Calculated properties

Within HSE06@PBE, MgSrSe2 (110) (P4/mmm) (11.8 Å slab) is found to have an electron affinity (EA) of 3.08 eV.

cubic PbF2 (111) (6.8 Å slab) was studied in DFT (PBEsol), where its electron affinity (EA) equals 2.04 eV.